When Mn6O (No. 162) is calculated with GGA-PBEsol, the cell volume per atom is 10 Å³ per atom.
We ran GGA-PBEsol on Y3CoZn2 (P4/mmm) and found that its a is 3.419 angstrom, its c-axis length is 10.50 angstrom, its mass per unit volume is 6.176 g cm⁻³, its mean nearest-neighbour (NN) spacing is 2.953 angstrom, its shortest center-to-vertex distance in the Co coordination polyhedron is 2.895 angstrom and its longest Co–neighbour distance in the first coordination sphere is 2.895 angstrom.
We ran HSE on Sc4RuPd2Zn (No. 166) and found that its lowest Γ-point phonon frequency excluding acoustic modes (imaginary reported as negative) is 90.86 cm⁻¹.
We ran HSE06+D3 on C10H8N6 (No. 4) (P = 1 GPa) and found that its calculated smallest valence-to-conduction band gap at the same k-point is 4.950 eV.
When Hf5Fe4Au (P4/mmm) is calculated with MACE-MPA-0 (machine-learned potential) (remark: without LO-TO splitting), the highest Γ-point phonon frequency is 231 cm⁻¹.
When Al5GaP5As (No. 25) (under +2.25% shear between [001] and [010]) is calculated with HSE, the calculated smallest valence-to-conduction band gap at the same k-point is 2.104 eV, the hole effective mass (harmonic mean over directions) is 0.329 m_0, the E_strain is 2.133 meV per atom and the tangential stress is 1.454 GPa.
When nickel(III) sulfide (Ni2S3) (No. 148) is calculated with GGA-PBEsol, the elastic stiffness c33 is 95.80 GPa, the elastic stiffness c44 is 32.23 GPa, the Poisson's ratio (Hill) is 0.309, the polycrystalline P-wave velocity is 5.421 km s⁻¹, the vt (polycrystal) is 2.852 km s⁻¹ and the Debye temperature from elastic wave velocities is 390.1 K.
When PbCdSTe (No. 160) is calculated with MACE-MPA-0 (machine-learned potential), the ΔHf is -0.4 eV/atom.